Computed values

MN15-L run on ε-TiO, +4.5% biaxial strain in the (0001) plane finished: DOS near E_F (about ±0.2 eV) = 0.117 states/eV per atom
hybrid DFT (HSE06) run on MnNi5P [P4/mmm, No. 123] finished: DOS near E_F (about ±0.2 eV) = 0.247 states/eV per atom, spin polarization near the Fermi level = -6.67 %, largest atomic spin magnetic moment = 4.138 Bohr magnetons
HSE12s+SOC run on CaInAlGe2 [P3m1, No. 156] finished: DOS near E_F (about ±0.2 eV) = 0.076 states/eV per atom
DFT (PBEsol) run on Sr2Al3Ge [Pmm2, No. 25] finished: DOS near E_F (about ±0.2 eV) = 0.414 states/eV per atom, G_H = 35.98 GPa, Hill-averaged Young's modulus = 85.83 GPa, ħω_p (directional average) = 3.172 eV, direction-averaged resistivity scaling figure of merit (ρ_0λ) = 25.02 10⁻¹⁶ Ω m², Poisson's ratio (Voigt–Reuss–Hill average) = 0.193
WC run on RhCuAl [P-3m1] finished: DOS near E_F (about ±0.2 eV) = 0.491 states/eV per atom
DFT (PBEsol) run on YZrPd2Sb2 [P-3m1, No. 164] finished: DOS near E_F (about ±0.2 eV) = 0.625 states/eV per atom, G_H = 36.25 GPa, Hill-averaged Young's modulus = 97.34 GPa, C11 = 195.4 GPa, C12 = 91.50 GPa, C13 = 84.08 GPa
DFT (r2SCAN) run on TaMoN2 [Pmm2, No. 25] finished: DOS near E_F (about ±0.2 eV) = 0.372 states/eV per atom, ⟨v_F⟩ = 4.588 10⁵ m/s, ħω_p (directional average) = 4.748 eV, direction-averaged resistivity scaling figure of merit (ρ_0λ) = 11.33 10⁻¹⁶ Ω m²
r2SCAN-L run on MoNb3C2N2 [P4/mmm, No. 123] finished: DOS near E_F (about ±0.2 eV) = 0.461 states/eV per atom